r²SCAN+rVV10 predicts that GdCBr (C2/m, #12) has a maximum atomic magnetic moment μ_max of 6.90 μ_B, a saturation magnetisation μ_0M_s of 0.00 T, an abs((N_↑ − N_↓)/(N_↑ + N_↓)) at EF of 0.0 % and an energy of the lowest non-ferromagnetic order relative to the ferromagnetic state of -12 meV per magnetic atom.

r²SCAN+U predicts that Li2V3WO8 (C2/m, #12) (remark: the magnetic order is undecided) has a maximum atomic magnetic moment μ_max of 1.51 μ_B, a saturation magnetisation μ_0M_s of 0.39 T and an energy of the lowest non-ferromagnetic order relative to the ferromagnetic state of -18 meV per magnetic atom.

r²SCAN+U+rVV10 gives Mn2CrBrCl5 (Cm, #8) (remark: the magnetic order is undecided) a maximum atomic magnetic moment μ_max of 4.46 μ_B, a saturation magnetisation μ_0M_s of 0.00 T and an energy of the lowest non-ferromagnetic order relative to the ferromagnetic state of -4 meV per magnetic atom.

PBE predicts that Cu2FeSnSe4 (I-42m, #121) has a maximum atomic magnetic moment μ_max of 3.04 μ_B, a saturation magnetisation μ_0M_s of 0.00 T, an abs((N_↑ − N_↓)/(N_↑ + N_↓)) at EF of 0.0 % and an energy of the lowest non-ferromagnetic order relative to the ferromagnetic state of -28 meV per magnetic atom.